Calculated properties

RPBE on r2SCAN+rVV10 geometries gives one Nb adatom on unsupported monolayer 1H-MoS₂ with both S sites of one vertical column occupied by O (remark: the same calculation in r2SCAN+rVV10 missed its lab check; a lower state that displaces an atom of the sheet isn't counted) a binding strength at the deepest site, measured from the isolated atom (positive if bound) of 2.72 eV and an energy at the most stable site relative to an adatom on the pristine sheet of -0.56 eV.

PBEsol ΔSCF on r2SCAN+rVV10 geometries predicts that a W atom (in C6O6W; bonded to 6 C) of reacted W(CO)6 (turned into C6H2NO6W (with NH2 from the slab, on Hf)) on aminated monoclinic HfO2(001), with 3.8 bridging NH2 and 3.8 bridging OH per nm² (coverage 0.95 per nm²) (remark: its lab check passed, but had no case like this; the surface is metastable, as it has a lower form; its calibration, in a metal, may not carry over; other products may be lower; less sure for a transition metal in a compound) has a BE(W 4f7/2) relative to E_vac of the surface prior to adsorption (single-line experimental calibration) of 35.77 eV.

HISS gives an As-vacancy defect close to the HfO₂-on-InAs(001) interface (InAs termination: In) (8.1 Å deep in InAs, measured from interface 1 (upper cation-terminated (001) face of InAs against HfO₂), 4 In neighbours) (remark: one site in one model; the same calculation in HSE06 missed its lab check) an effective Hubbard correlation energy U of the defect at charge +2 of -0.49 eV, an effective Hubbard correlation energy U of the defect at charge +1 of 0.98 eV, an effective Hubbard correlation energy U of the defect at charge 0 of -0.20 eV and an effective Hubbard correlation energy U of the defect at charge -1 of 0.63 eV.

r2SCAN ΔSCF on HSE06 geometries predicts that a Hf atom (bonded to 6 O at 1.95 to 2.34 Å; 2.5 Å from the defect's centre; 0.6 Å into the amorphous HfO2 from the SiO2/HfO2 interface nearest the channel's upper face) at an O vacancy (charge +2; 1.6 Å into the amorphous HfO2 from the SiO2/HfO2 interface nearest the channel's upper face) in a stack of HfO₂/SiO₂ gate stack on Si(001) (remark: atoms' shifts narrowly missed their lab check; one small model of the interface; includes a wider rearrangement of the stack; atoms move off their sites; the defect has rebonded away from its first site; without the defect, a final state kept from drawing electrons into an empty level; a final state kept from drawing electrons into an empty level; the frozen core made Hf's shifts 21% too large in test molecules) has a ΔBE (Hf 4f, same atom, with defect minus without) of -0.20 eV.

HSE06 on r2SCAN geometries gives an In atom (bonded to 5 O; 2.72 Å from the defect) at an O vacancy holding two H (charge +2; as one H on metal and a hydroxyl; the missing O was bonded to 1 Ga and 3 Zn; nearest metals Zn at 1.9 Å, Zn at 2.0 Å, Zn at 2.3 Å, Ga at 3.1 Å and Zn at 3.4 Å) in amorphous In-Ga-Zn oxide (In:Ga:Zn = 2:1:3) (remark: such values missed their lab check, which had only other elements; a learned potential made the glass) a QCC C_Q for In-115 of 250 MHz.

ωB97M-V/SMD//B3LYP-D4 gives the second transition state in the aqueous cleavage of the Si-O bond of Si(OH)2F-OH by two HF (3 further explicit waters, etchant at 1 mol/L, its parts already together, associative path; at this point: Si-O breaks) a Si(central)–O(leaving) Wiberg index of 0.24, a q_IAO(central Si) of 2.00 e and a partial charge on the leaving oxygen from intrinsic atomic orbital analysis of -0.73 e.

HSE06//r2SCAN+rVV10 gives the removal of one surface atom as H2O(g) on α-quartz SiO₂ (0001) carrying 9.7 F/nm² and an adsorbed HF coverage of 5.6 per nm² (1.44 nm² surface cell) (remark: not checked against measurements; a rebuilt layer, which a real surface needn't reach; an upper bound) an E_removal (easiest site found, any ligands from the surface) of 0.80 eV.

r2SCAN meta-GGA predicts that H_i near the a-Al₂O₃/bixbyite In₂O₃(001) interface (site 2.1 Å deep in the bixbyite In₂O₃ from interface 1, bound to 1 O (charge +1) or to 1 In (charge -1)) (remark: one site in one model; shallow levels aren't counted; its depth differs with its charge) has a thermodynamically stable charge state for all Fermi levels in the gap of bixbyite In₂O₃ of 1 e.

r2SCAN+rVV10 gives the reaction C2H5* + H* → C2H6(g) (recombinative desorption) at two bonded surface atoms (Ga-C2H5 and As-H) on otherwise clean GaAs(110) (1.35 nm² cell) (remark: this method missed its lab check on barriers; a higher saddle may lie on the way) a forward activation energy of 1.47 eV and an Eb,rev referenced to the adsorbed products of 1.86 eV.

ωB97M-V//r2SCAN+rVV10 gives the ligand transfer F* + Zn(CH3)2 → CH3* + ZnF(CH3), which hands CH3 to a top In atom (originally bonded to 3 O and 3 F) on fluorine-terminated bixbyite-type In₂O₃(111) with a F surface density of 3.4 nm⁻² (1.78 nm² surface cell) (remark: r2SCAN+rVV10 missed its lab check on barriers; a higher saddle may lie on the way; the barrier may be largely the molecule's release from another site) a transition-state energy relative to the separated reactants of 0.23 eV and a reverse barrier height referenced to the adsorbed products of 0.87 eV.

r2SCAN+rVV10 + transition-state theory with a kT/h prefactor predicts that the •GeO_3 dangling-bond defect in the near-interface region of a nitrided GeO₂/Ge(001) stack (5.1 Å into the amorphous GeO2 from interface 1, total charge 0, reaction: Ge• + HCl → Ge-Cl + H) (remark: one path at one site in one model; the released atom ends up bonded, not free; not checked against measurements) has a log10(kf/s⁻¹) with zero-point energy correction at 125 °C of 4.0, a log10(kf/s⁻¹) with zero-point energy correction at 400 °C of 7.9, a decadic logarithm of the ZPVE-corrected rate constant of the reverse reaction in s⁻¹ at 125 °C of 1.2 and a decadic logarithm of the ZPVE-corrected rate constant of the reverse reaction in s⁻¹ at 400 °C of 6.2.

r2SCAN+rVV10 predicts that a shorted capacitor of wurtzite Al0.67Sc0.33N (0001) on Pt(111) and under Zr-ended ZrN(111) (8 cation planes thick, ordered alloy with zigzag chains of the rarer cation, fcc Pt and rock-salt ZrN strained to fit the film, abrupt single-domain model, polarized away from the top interface, planes counted from the interface that the polarization points away from) (remark: not checked against measurements) has a polar cation–anion offset (out of plane, cation plane no. 1) of 0.55 Å, a polar cation–anion offset (out of plane, cation plane no. 2) of 0.54 Å, a polar cation–anion offset (out of plane, cation plane no. 3) of 0.54 Å, a polar cation–anion offset (out of plane, cation plane no. 4) of 0.54 Å, a polar cation–anion offset (out of plane, cation plane no. 5) of 0.54 Å and a polar cation–anion offset (out of plane, cation plane no. 6) of 0.54 Å.

r2SCAN meta-GGA gives an O vacancy with added 2 F near the interface of amorphous La2O3 on amorphous HfO2 (0.5 Å into the amorphous HfO2 from interface 1) (remark: one site in one model; includes a wider rearrangement of the stack; not checked against measurements) a −ΔE for the capture of 2 free F atoms, with q = 0 before and after capture of 13.80 eV and a passivation energy gain relative to 2 free F atoms (positive = bound), for the Fermi level at EC in a-La₂O₃ of 13.57 eV.

ωB97M-V/C-PCM//B3LYP-D4 gives the aqueous oxidation of the Ge-Si bond of Ge(OH)2-Si on an edge of a ten-atom cage cut from silicon and capped with H, as on a (100) face, with Si elsewhere (a cluster model of SiGe) by HO2⁻ (stepwise oxidative pathway, 1 M etchant, 3 added explicit waters) (remark: this method missed its lab check) a Gibbs free energy of the reactant complex relative to the separated reactants at 25 °C of -4.4 kJ/mol, a free energy of the Si–O bond-forming transition state TS1 relative to the isolated reactants at 25 °C of 19.1 kJ/mol, a Gibbs energy change on forming the intermediate (bond not yet broken) from the isolated reactants at 25 °C of -21.5 kJ/mol, a Gibbs energy of the second transition state relative to the separated reactants (Ge-O forms, Ge-Si breaks and O-O breaks, 25 °C) of 2.3 kJ/mol and a relative Gibbs energy of the post-reaction complex (25 °C, separated reactants as zero) of -435.2 kJ/mol.

r2SCAN meta-GGA gives an In atom (with a share of the trapped electrons; neighbours O at 2.19, 2.25, 2.26 and 2.29 Å; nearest metal In at 2.95 Å; 4.56 Å from the defect) at an O vacancy holding one H (charge -1; as H on metal; the missing O was bonded to 3 In; nearest metals In at 1.8 Å, In at 2.1 Å, In at 2.4 Å, In at 3.4 Å and In at 3.6 Å) in non-crystalline In-Zn oxide of metal composition In:Zn = 5:1 (remark: a learned potential made the glass; it may ionize in a larger cell; metals trap two of the electrons, and in HSE06 such forms are almost never as stable as charge +1) an increase in s-electron count within the atomic sphere relative to the same atom without the defect of 0.18.

harmonic transition-state theory on r2SCAN+rVV10//rev-vdW-DF2 predicts that adsorbed H₂O + adsorbed Cl → adsorbed HCl + adsorbed OH on Al-terminated NiAl(100) (remark: the same calculation in rev-vdW-DF2 missed its lab check on barriers; freeing the products takes more than this barrier; a lower minimum lies just before the saddle; no saddle, and the path may rise further; a reactant or product has no intact minimum) has a log10 of the forward rate constant in s⁻¹ at 200 °C, per site at unit coverages of 3.8, a log10 of the forward rate constant in s⁻¹ at 300 °C, per site at unit coverages of 5.4 and a log10 of the forward rate constant in s⁻¹ at 400 °C, per site at unit coverages of 6.5.